crystal; system; theory; remark; Ga 2p ΔBE spread (1σ over the 7 selected sites that are Ga) [eV]; Zn 2p ΔBE spread (1σ over the 16 selected sites that are Zn) [eV]
a-InGaZnO4 (cooling rate 3 K/ps); nearest metal to an H on metal at interstitial H (charge -1); r2SCAN ΔSCF; "not checked against measurements; a learned potential made the glass; some sites include a lasting rearrangement of the glass; most sites probably have a lower form"; 0.12; 0.22